PBEsol run on Cu2SnSb [R-3m], lattice parameters set to Au2SnSb values finished: lowest zone-centre optic mode frequency (negative when imaginary) = 40.79 cm⁻¹
r2SCAN run on Ge5Si3 [Cm], (010) in-plane biaxial strain of +2% (remark: without LO-TO splitting) finished: highest Γ-point phonon frequency = 400 cm⁻¹
HSE06 run on VZn2Al [C2/m] finished: D(E) averaged from about 0.4 eV below to about 0.4 eV above EF = 0.231 states/eV per atom, maximum phonon frequency at Γ (simulation cell) = 340.3 cm⁻¹
PBEsol run on MoPtAl2 [P4/mmm] finished: ΔHf = -0.6 eV atom⁻¹